CaAl2Si2-type Cd2BaAs2 (space group P-3m1, No. 164), Cd antisite on the As site, in the growth that favours it most | r²SCAN+rVV10 with HSE06 band edges (remark: further charges may be stable) | formation energy (charge +3, Fermi level at VBM) 1.38 eV | formation energy (charge +2, Fermi level at VBM) 1.40 eV | formation energy (charge +1, Fermi level at VBM) 1.65 eV | formation energy (charge 0, Fermi level at VBM) 2.14 eV
Ba-Au-Al compound Ba6Au2Al (space group Fmmm, No. 69) | r²SCAN+rVV10 | vertical distance between the top and bottom atoms of a layer 3.92 Å | interlayer d-spacing of the bulk 7.61 Å | closest interlayer contact distance 4.68 Å